DFT results

Ni3Cu2Zn2 in C2/m, no. 12 | r2SCAN | plasma frequency 5.56 eV | rms Fermi velocity 4.81 ×10⁵ m/s | resistivity times mean free path 9.07 ×10⁻¹⁶ Ω m² | lowest plasma frequency 5.48 eV | highest plasma frequency 5.61 eV | resistivity times mean free path along best axis 8.90 ×10⁻¹⁶ Ω m²
Ta3AlB8 in P6/mmm | r2SCAN | plasma frequency 6.06 eV | rms Fermi velocity 7.45 ×10⁵ m/s | resistivity times mean free path 10.6 ×10⁻¹⁶ Ω m² | lowest plasma frequency 5.05 eV | highest plasma frequency 6.51 eV | resistivity times mean free path along best axis 9.03 ×10⁻¹⁶ Ω m²
Mg3Au5 in Cmmm, no. 65 | r2SCAN | plasma frequency 6.95 eV | rms Fermi velocity 11.2 ×10⁵ m/s | resistivity times mean free path 11.8 ×10⁻¹⁶ Ω m² | lowest plasma frequency 6.55 eV | highest plasma frequency 7.25 eV | resistivity times mean free path along best axis 11.3 ×10⁻¹⁶ Ω m²
YAl2Sn in P4/mmm | r2SCAN | plasma frequency 7.19 eV | rms Fermi velocity 9.85 ×10⁵ m/s | resistivity times mean free path 10.1 ×10⁻¹⁶ Ω m² | lowest plasma frequency 6.94 eV | highest plasma frequency 7.66 eV | resistivity times mean free path along best axis 8.83 ×10⁻¹⁶ Ω m²
Sr3Mn2MoO9 in P-3m1, no. 164 | r2SCAN+U | plasma frequency 0.95 eV | rms Fermi velocity 3.57 ×10⁵ m/s | resistivity times mean free path 211 ×10⁻¹⁶ Ω m² | lowest plasma frequency 0.67 eV | highest plasma frequency 1.07 eV | resistivity times mean free path along best axis 171 ×10⁻¹⁶ Ω m²
Sc5Zr4 in I4/mmm, no. 139 | r2SCAN | plasma frequency 1.91 eV | rms Fermi velocity 1.61 ×10⁵ m/s | resistivity times mean free path 23.7 ×10⁻¹⁶ Ω m² | lowest plasma frequency 1.61 eV | highest plasma frequency 2.40 eV | resistivity times mean free path along best axis 16.2 ×10⁻¹⁶ Ω m²
ScHf2Co2 in P4/mbm, no. 127 | r2SCAN | plasma frequency 2.55 eV | rms Fermi velocity 2.14 ×10⁵ m/s | resistivity times mean free path 17.7 ×10⁻¹⁶ Ω m² | lowest plasma frequency 2.20 eV | highest plasma frequency 3.13 eV | resistivity times mean free path along best axis 11.7 ×10⁻¹⁶ Ω m²
Ba5P5Br3 in C2/m, no. 12 | r2SCAN+rVV10 | plasma frequency 1.32 eV | rms Fermi velocity 4.08 ×10⁵ m/s | resistivity times mean free path 117 ×10⁻¹⁶ Ω m² | lowest plasma frequency 0.05 eV | highest plasma frequency 2.19 eV | resistivity times mean free path along best axis 42.6 ×10⁻¹⁶ Ω m²
Zr2V2Rh in I4/mmm, no. 139 | r2SCAN | plasma frequency 2.87 eV | rms Fermi velocity 2.74 ×10⁵ m/s | resistivity times mean free path 18.0 ×10⁻¹⁶ Ω m² | lowest plasma frequency 2.17 eV | highest plasma frequency 3.17 eV | resistivity times mean free path along best axis 15.3 ×10⁻¹⁶ Ω m²
Mn2CuZn9 in P-1, no. 2 | r2SCAN | plasma frequency 3.94 eV | rms Fermi velocity 4.76 ×10⁵ m/s | resistivity times mean free path 16.3 ×10⁻¹⁶ Ω m² | lowest plasma frequency 3.49 eV | highest plasma frequency 4.51 eV | resistivity times mean free path along best axis 13.0 ×10⁻¹⁶ Ω m²
Y2Ni2Si3 in Cmcm | r2SCAN | plasma frequency 2.27 eV | rms Fermi velocity 2.64 ×10⁵ m/s | resistivity times mean free path 30.0 ×10⁻¹⁶ Ω m² | lowest plasma frequency 1.82 eV | highest plasma frequency 2.77 eV | resistivity times mean free path along best axis 22.2 ×10⁻¹⁶ Ω m²
Ag3S2Br2 in C2/m, no. 12 | r2SCAN | plasma frequency 2.12 eV | rms Fermi velocity 3.53 ×10⁵ m/s | resistivity times mean free path 41.1 ×10⁻¹⁶ Ω m² | lowest plasma frequency 1.40 eV | highest plasma frequency 2.76 eV | resistivity times mean free path along best axis 26.1 ×10⁻¹⁶ Ω m²
V3Mo2Al in P4/mmm, no. 123 | r2SCAN | plasma frequency 2.73 eV | rms Fermi velocity 2.46 ×10⁵ m/s | resistivity times mean free path 19.3 ×10⁻¹⁶ Ω m² | lowest plasma frequency 2.20 eV | highest plasma frequency 2.96 eV | resistivity times mean free path along best axis 16.2 ×10⁻¹⁶ Ω m²
Th2Zn in I4/mcm | r2SCAN | plasma frequency 4.13 eV | rms Fermi velocity 4.38 ×10⁵ m/s | resistivity times mean free path 13.7 ×10⁻¹⁶ Ω m² | lowest plasma frequency 3.77 eV | highest plasma frequency 4.77 eV | resistivity times mean free path along best axis 11.0 ×10⁻¹⁶ Ω m²
NdYbS3 in Cmcm, no. 63 | r2SCAN | plasma frequency 0.28 eV | rms Fermi velocity 0.96 ×10⁵ m/s | resistivity times mean free path 763 ×10⁻¹⁶ Ω m² | lowest plasma frequency 0.25 eV | highest plasma frequency 0.32 eV | resistivity times mean free path along best axis 643 ×10⁻¹⁶ Ω m²
Sc6Ni5Al in Cmmm, no. 65 | r2SCAN | plasma frequency 4.60 eV | rms Fermi velocity 4.34 ×10⁵ m/s | resistivity times mean free path 10.5 ×10⁻¹⁶ Ω m² | lowest plasma frequency 4.32 eV | highest plasma frequency 4.76 eV | resistivity times mean free path along best axis 9.68 ×10⁻¹⁶ Ω m²